With r²SCAN+U+rVV10, we obtain for FeSnSe2O6 (#2) a density ρ of 5.05 g/cm^3 and an energy above the convex hull of competing phases of 84 meV atom⁻¹.
Calculations on the zinc aluminum tin oxide ZnAl2SnO5 (#12) with r²SCAN+rVV10 yield a density ρ of 5.19 g/cm^3, an energy above the convex hull of competing phases of 62 meV atom⁻¹ and a cohesive energy E_c of 5.54 eV atom⁻¹.
Calculations on cubic K2SiF6 (Fm-3m) with r²SCAN yield a density ρ of 2.82 g/cm^3, an energy above the convex hull of competing phases of -73 meV atom⁻¹ and a cohesive energy E_c of 4.71 eV atom⁻¹. In the lab, it shows a density of 2.665 g/cm³ (cubic, 290 K).
With r²SCAN, we obtain for Ca2CuSnGeAs (#160) a density ρ of 4.88 g/cm^3, an energy above the convex hull of competing phases of -2 meV atom⁻¹, a cohesive energy E_c of 3.77 eV atom⁻¹ and a Fermi-level density of states of 0.02 per eV per atom.